Simulation summary

Task: estimate the HSE06 hybrid DFT result for the indium gallium aluminum telluride In$_{2}$GaAlTe$_{4}$ (space group C2, No. 5).
Answer: theoretical band gap 1.01 eV

Q: What does mTASK give for Cs$_{2}$KRbHg$_{2}$Te$_{2}$ (space group P4$_{2}$22, No. 93)?
A: The theoretical band gap is 3.63 eV.

Task: estimate the HSE06 hybrid DFT result for the (1 1 0) face of WGeAs (space group C2/m, No. 12) (film 12.1 angstroms in thickness).
Answer: theoretical band gap 0.00 eV

Q: What does HSE06 hybrid DFT give for the (1 1 0) face of SrAsH (space group P2$_{1}$/m, No. 11) (film 6.3 angstroms in thickness)?
A: The theoretical band gap is 1.97 eV.

Q: What does HSE06 hybrid DFT give for HfRhSi (space group Pnma)?
A: The theoretical band gap is 0.00 eV.

Task: estimate the DFT (PBEsol) result for the lanthanum manganese gallium germanide La$_{3}$MnGa$_{3}$Ge$_{2}$ (space group P$\bar{6}$2m, No. 189) (remark: not the ground state).
Answer: theoretical band gap 0.00 eV

Task: estimate the HSE06 hybrid DFT result for the (0 1 0) face of gadolinium silicide GdSi (space group Pnma, No. 62) (film 5.8 angstroms in thickness).
Answer: theoretical band gap 0.00 eV

Task: estimate the HSE06 hybrid DFT result for the rubidium platinum telluride Rb$_{2}$PtTe$_{2}$ (space group Immm, No. 71).
Answer: theoretical band gap 1.70 eV

Q: What does HISS give for the (1 1 0) face of Rh$_{2}$NiAl intermetallic (space group Fm$\bar{3}$m, No. 225) (film 6.2 angstroms in thickness)?
A: The theoretical band gap is 0.00 eV.

Q: What does DFT (PBEsol) give for In$_{3}$AlP$_{2}$Sb$_{2}$ (space group Cmm2, No. 35) (remark: doubtful: the gap is so narrow that the bands may be crossed or inverted)?
A: The theoretical band gap is 0.10 eV.

Task: estimate the HSE06 hybrid DFT result for the (100) surface of ZrTi2In5 (space group I4/mmm) (4.3 Å film).
Answer: theoretical band gap 0.00 eV

Task: estimate the r2SCAN meta-GGA result for the (1 0 0) face of barium indium germanide Ba$_{3}$In$_{2}$Ge$_{2}$ (space group Immm, No. 71) (film 4.5 angstroms in thickness).
Answer: theoretical band gap 0.00 eV